DFT results

At the r2SCAN+D3(BJ) level, the (110) surface of V4Rh5 (I4/mmm) (11.3 Å film) shows a magnetization M of 0.47 μB per atom.